Computed values

DFT-HSE06 predicts that a neutral vacant Ba site (next to 8 Ba) in Ba3Sr [No. 63] (32-atom cell) has a density of states within about 0.4 eV of the Fermi level of 1.302 states/eV per atom.
DFT-HSE06 predicts that the (110) surface of calcium metastannate [No. 63] (12.0 Å film) has a calculated smallest direct gap of 3.253 eV.
DFT-r2SCAN predicts that a P-on-O substitution in ilmenite-type lithium metaniobate (1 in 24) has a net spin moment of the cell of 1 μB and a largest spin moment on one atom of 0.443 μB.
PET-MAD-S 1.6 (machine-learned potential) predicts that Zn6S2TeSe3 [No. 1] has a bulk modulus of 62 GPa.
HLE17 predicts that a neutral Cu-on-Au antisite defect (next to 2 Au and 10 Cu) in Au3Cu7 [No. 2] (30-atom cell) has a density of states within about 0.4 eV of the Fermi level of 0.242 states/eV per atom.
PBEsol+SOC gives a neutral vacant Hf site in K2HfTeO6 [No. 225] (40-atom cell) (remark: doubtful: the moment doesn't fit the electron count, so bands are partly filled on this k-mesh) a net spin moment of the cell of 2.676 μB, a largest spin moment on one atom of 0.246 μB and a largest orbital moment on one atom, in size of 0.004 μB.
PET-OMAD-S (machine-learned potential) gives Sc2Ag2Ti2Se5S3 [Cm] a volume of 21.6 Å³/atom.
DFT-PBEsol predicts that a Cr-on-Fe substitution in V3Fe [No. 223] (1 in 8) has a substitution energy of 0.87 eV.